1. HI on Si-terminated tetragonal WSi2(112) with 6.4 preadsorbed I atoms per nm², 1.24 nm² cell: r2SCAN+rVV10//rev-vdW-DF2 (remark: the same calculation in rev-vdW-DF2 missed its lab check on clean surfaces; the surface itself rearranges) ΔE_ads (negative for stable adsorption) -0.31 eV
2. gas-phase oxidative addition CuCp + SiH2Cl2 → CuH(SiHCl2)Cp: ωB97X-D3(BJ) (remark: a species has a lower, rearranged form; a species is a high-lying triplet, not what would really form) Hirshfeld charge on Cu in the product 0.31 e
3. glassy Ga2O3, random atom, defect-free: r2SCAN ΔSCF (remark: not checked against measurements; a learned potential made the glass) Ga 2p XPS binding-energy shift from the element's mean in the defect-free film (16-site average) 0.02 eV, Ga 2p BE shift vs. the defect-free film's Ga mean (lowest of 16 sites) -0.30 eV, Ga 2p core-level binding energy shift relative to the Ga average in the defect-free film (maximum over 16 sites) 0.38 eV, dispersion (1 s.d.) of gallium 2p core-level shifts among 16 sites 0.20 eV, Ga 2p ⟨ΔEb⟩ over the 8 sites with bonds to 4 O (zero at the mean Ga binding energy of the film without defects) 0.16 eV, Ga 2p ⟨ΔEb⟩ over the 7 sites with bonds to 5 O (zero at the mean Ga binding energy of the film without defects) -0.11 eV
4. B4 zinc oxide, Ag-Al pair (Ag_{Zn}–Al_{Zn}), charge 0, atom: Ag with 4 O at 2.24 to 2.37 Å, part of the defect: HSE06 ΔSCF on r2SCAN geometries (remark: such values missed their lab check, which had only other elements) ΔEB(Ag 3d) relative to Ag_Zn (q = -1) 0.54 eV
5. indium gallium oxide (amorphous, 3 In per 1 Ga), In atom (bonded to 6 O; 2.51 Å from the defect) at interstitial H (charge -1; as a hydroxyl; nearest metals In at 2.5 Å, In at 2.5 Å, In at 2.6 Å, In at 2.8 Å and In at 3.2 Å): HSE06 on r2SCAN geometries (remark: such values missed their lab check, which had only other elements; a learned potential made the glass; metals trap two of the electrons, and in HSE06 such forms are almost never as stable as charge +1; includes a lasting rearrangement of the glass) C_Q (e²qQ/h) of ¹¹⁵In 167 MHz
6. α-cristobalite SiO2(101) with 4.9 single silanols per nm², band of the O-H stretch of OH bonded to Hf (the highest in wavenumber of 3 such; one mode per cell) at the reacting site before the step Hf-O-H* + TiCl4 → Hf-O-TiCl3* + HCl (earlier: HfCl4 binds at O-H and loses Cl as HCl, then H2O replaces the grafted group's Cl with OH, releasing HCl (three times)), 1.6 nm² cell: PBEsol (remark: not checked against measurements; rough, from few k-points) total in-plane IR intensity per cell (both components added) 78 km/mol
7. amorphous Ga-Zn oxide (Ga:Zn = 5:1), Ga atom (neighbours O at 1.85, 1.88 and 1.90 Å; nearest metal Ga at 3.07 Å; 5.88 Å from the defect) with the most spin in its sphere at an O vacancy (charge +1; the missing O was bonded to 4 Ga; nearest metals Ga at 1.8 Å, Ga at 2.0 Å, Ga at 2.2 Å, Ga at 2.4 Å and Ga at 3.0 Å): r2SCAN (remark: not checked against measurements; a learned potential made the glass; this method's Ga and In couplings were 30 to 70% too small in two measured radicals; the isotropic part lacks core polarization; this form is never the stable one in HSE06) isotropic ⁶⁹Ga hyperfine interaction A_iso 3165 MHz, smallest-magnitude principal component of the ⁶⁹Ga HFC tensor 3094 MHz, ⁶⁹Ga hyperfine tensor eigenvalue of second-largest magnitude 3095 MHz, largest-magnitude principal value of the ⁶⁹Ga hyperfine tensor 3307 MHz
8. gas-phase proton-transfer reaction WCl2I3 + HI → WClI4 + HCl: PBE0-D3(BJ)//ωB97X-D3(BJ) (remark: the same calculation in ωB97M-V missed its lab check on activation energies; strong spin-orbit coupling is left out) H(TS) − H(separated reactants) at 298 K on the doublet (S = 1/2) surface 9.3 kJ/mol
9. outdiffusion of phosphorus at the PtSi(011) surface with Si termination, axes b < a < c, 1.3 P atoms/nm², from its most stable site 2.37 to 4.73 Å deep to that up to 2.37 Å deep: rev-vdW-DF2 (remark: not checked against measurements; metastable, as a structure with a displaced host atom lies lower; the saddle leads to a state with a displaced host atom; not the effective barrier, as the route passes a lower minimum that would trap the atom) energy of the saddle point relative to the starting site, without zero-point energy 1.18 eV
10. monoclinic hafnium oxide, In-Li pair (In_{Hf}–Li_{i}), charge -1, spin 1/2, about C1 symmetry, nucleus: In with 7 O at 2.14 to 2.42 Å and 1 Li at 2.42 Å, part of the defect, 4.95 Å from the atom with the most spin: HSE06 (remark: this charge is never the stable one; the isotropic part lacks core polarization) ¹¹⁵In isotropic hyperfine constant 12.5 MHz, b(¹¹⁵In) (A∥ = a + 2b) 0.09 MHz
11. MgO (space group Fm-3m), Pb on Mg's site, net spin 0 μB at charge +2 and 1 μB at charge +1: r2SCAN (remark: such energies were too low in their lab check) vertical PL energy, conduction band electron captured by the defect at q = +2 2.17 eV, vertical absorption energy for exciting an electron from the defect at charge +1 to the conduction band 4.89 eV, Eem^vert (h⁺ capture, initial q = +1) 0.80 eV, vertical excitation energy from the VBM to the defect level, initial charge state +2 3.52 eV
12. nickel (465) surface (space group No. 225), unreconstructed, vicinal to (111): LDA on rescaled PBEsol geometries (remark: not checked against measurements) surface energy γ 2.75 J m⁻²; vs measured: Ni (Fm-3m): mean surface energy 1.86 J/m²